{"formula": "Cl4KRbSr", "sg": "I4mm, no. 107", "xc": "r2SCAN+rVV10 shifted to the HSE06 gap", "zero-frequency electronic refractive index": 1.54, "ion-clamped dielectric constant": 2.38, "n at 589 nm": 1.56, "Δn(λ → ∞)": 0.007, "birefringence Δn at 589 nm": 0.007, "νd": 46}
{"formula": "ClCuF3Rb2", "sg": "Aea2, no. 41", "xc": "r2SCAN+U", "mean Bader basin volume V_Bader of Rb [Å3]": 25.8, "mean Bader basin volume V_Bader of Cu [Å3]": 9.9, "mean Bader basin volume V_Bader of Cl [Å3]": 31.2, "mean Bader basin volume V_Bader of F [Å3]": 15.7}